Computed values

crystal, case, functional, remark, result
pristine (100) surface of TiN, "reaction RuCp2 → C10H9Ru* + H* (by C-H scission, with the H going to the surface's N; RuCp2 = bis(cyclopentadienyl)ruthenium) at a full inhibitor layer of bis(dimethylamino)dimethylsilane (bound by SiMe2(NMe2)2 → SiC4H12N* + C2H6N*; 1.1 per nm²), 1.78 nm² cell", r2SCAN+rVV10, -, "Bader atomic charge of the Ti atom taking part in the reaction, at the transition state 1.87 e; Bader atomic charge of the N atom taking part in the reaction, at the transition state -1.75 e; Bader atomic charge of the C atom taking part in the reaction, at the transition state -0.43 e; Bader atomic charge of the H atom taking part in the reaction, at the transition state 0.35 e"
"TiO2 (rutile, P4₂/mnm, clean (110) surface)", "etch step CF3I(g) → CF3 (on 1 O and 1 Ti) + I (on 1 Ti) (CF3I breaking its C-I bond), 1.15 nm² cell", r2SCAN+rVV10, sensitive to the slab's thickness, q_TS(Ti) of the reacting atom (Bader) 2.31 e; q_TS(O) of the reacting atom (Bader) -1.06 e; q_TS(C) of the reacting atom (Bader) 2.31 e; q_TS(I) of the reacting atom (Bader) -0.33 e